Simulation summary

Formula; Symmetry; System; Method; Remark; Result
triclinic SrCsCl₃; P1; +2.25% [100]/[010] shear strain; DFT-PBE; -; "mean nearest-neighbour (NN) spacing 3.072 angstrom; d_min(Cl–first shell) 2.854 angstrom; d_max from Cl to its first coordination shell 2.860 angstrom"
WMoAl10; P312; -; PET-OMAD-S (machine-learned potential); -; bulk modulus B0 132 GPa
10H-ZnS; P6₃mc; +1.5% [0001] uniaxial strain; PET-MAD-S 1.6 (machine-learned potential); -; "E_strained − E_unstrained 1.505 meV/atom; axial stress under uniaxial loading (tensile positive) 1.706 GPa"
HfMoPt8; P-1; -1.2% uniaxial strain along [001]; PET-MAD-S 1.6 (machine-learned potential); -; cell volume per atom 16 Å³ per atom
tetragonal VZn₂As₂O₉; I4cm; -; PBE+U; -; "a-axis length 9.261 angstrom; c 9.666 angstrom"
rhombohedral InScN₂; R3̄m; -; DFT (r2SCAN); -; formation energy per atom -1.1 eV/atom
GeSi2N4; Cc; +1% uniaxial strain along [010], other dimensions held; HSE06@PBE; -; calculated minimum direct band gap 4.708 eV
tetragonal HgCdSe₂; P4̄m2; -; DFT-PBE; -; cell volume per atom 30 Å³ per atom
rhombohedral InSc₆N₇; R3̄m; -; DFT-PBEsol; -; cell volume per atom 11 Å³ per atom
GaAl2N3; C222; +3% biaxial strain in the (100) plane, other dimensions held; DFT (r2SCAN); -; "mean nearest-neighbour (NN) spacing 1.938 angstrom; d_min(N–first shell) 1.925 angstrom; d_max from N to its first coordination shell 1.992 angstrom"
ZrTiCrN3; P3m1; -; DFT-PBEsol; not the ground state; "D_calc 6.588 g/cm^3; mean nearest-neighbour (NN) spacing 2.113 angstrom; a-axis length 3.066 angstrom; c 7.219 angstrom; average distance from the Cr site to its 6 nearest neighbors 2.070 angstrom"
trigonal TiZr₃Hf₂N₆; P3m1; -; DFT-PBE; -; electronic DOS in a window of about ±0.4 eV centered on the Fermi energy 0.328 states/eV per atom